First-principles data

InGaZnO$_4$ (amorphous, quench rate = 270 K/ps), O atom (bonded to 2 In and 2 Ga; 2.62 Å from the defect) at interstitial H (charge -1; as a hydroxyl; nearest metals Ga at 2.4 Å, In at 2.6 Å, In at 2.6 Å, Zn at 3.0 Å and Ga at 3.2 Å) by r²SCAN (remark: not checked against measurements; a learned potential made the glass; it may ionize in a larger cell; metals trap two of the electrons, and in HSE06 such forms are almost never as stable as charge +1; includes a lasting rearrangement of the glass; without the cell's charged background, about 0.2 eV higher per unit of positive charge; with the core hole its sign may differ) -> initial-state O 1s binding-energy shift (relative to its element's mean in the defect-free film) 0.10 eV, initial-state O 1s binding-energy shift (relative to the same atom without the defect) 0.07 eV